Calculated properties

r²SCAN predicts that a sheet of Hf2SSe3 has a VBM depth below vacuum of 6.08 eV. PBE+D3(BJ) gives In₃NSb₂ [Immm] a mean density of states in a window of roughly ±0.2 eV centred on E_F of 0.336 states/eV per atom. r²SCAN predicts that TaVN₂ [P6̄] (-0.75% axial strain in the [11̄00] direction) has a lattice parameter a of 5.044 Å, a lattice parameter c of 5.569 Å, a crystallographic density D_x of 10.50 g/cm^3, an average nearest-neighbor distance of 2.034 Å, a shortest center-to-vertex distance in the Ta coordination polyhedron of 2.009 Å and a longest Ta bond length in the first coordination shell of 2.119 Å. r²SCAN predicts that MnCo [P-6m2] has a mean density of states in a window of roughly ±0.2 eV centred on E_F of 1.289 states/eV per atom and a mean Fermi velocity ⟨v_F⟩ of 3.184 10⁵ m/s.